First-principles data

CaFeCl6 in C2/c by r²SCAN+U+rVV10 => volume 25.2 Å³/atom
tetragonal Sr2CaZn in P4mm by r2SCAN => magnetic moment 0.01 μB/atom
LiAgCoF6 in C2/c by r²SCAN+U => electrons per atom (filled shells, Ag 4d) 9.3, band centre from the valence band top (filled shells, Ag 4d) -2.09 eV, electrons per atom (filled shells, Co 3d) 6.6, band centre from the valence band top (filled shells, Co 3d) -4.89 eV, electrons per atom (filled shells, F 2p) 5.7, band centre from the valence band top (filled shells, F 2p) -3.00 eV
orthorhombic CdZn4Te4Se in Imm2 by r²SCAN+rVV10 => rms displacement at 298 K (Cd, a) 0.138 Å, rms displacement at 298 K (Cd, b) 0.136 Å, rms displacement at 298 K (Cd, c) 0.133 Å, rms displacement at 298 K (Zn, a) 0.126 Å, rms displacement at 298 K (Zn, b) 0.124 Å, rms displacement at 298 K (Zn, c) 0.128 Å
trigonal MnPtTiO6 in P-31c by r²SCAN + SOC => magnetic anisotropy constant 0.18 MJ/m³, magnetic anisotropy energy 0.10 meV per magnetic atom
trigonal ZnPtIrO6 in P-31c by r2SCAN => field gradient Vzz (Ir) 6.78 ×10²¹ V/m², field gradient's asymmetry (Ir) 0.04
monoclinic AuNb2S6 in C2/m by r²SCAN+rVV10 => field gradient Vzz (Au) 15.1 ×10²¹ V/m², field gradient's asymmetry (Au) 0.22, quadrupole coupling size (Au) 199 MHz, highest NQR line (Au) 100 MHz
tetragonal Na2HgO2 in I4/mmm, La_{Hg}, in the growth regime where the defect forms most readily by r²SCAN with HSE06 band edges (remark: further charges may be stable) => formation energy with Fermi level at valence band top (charge +1) 1.25 eV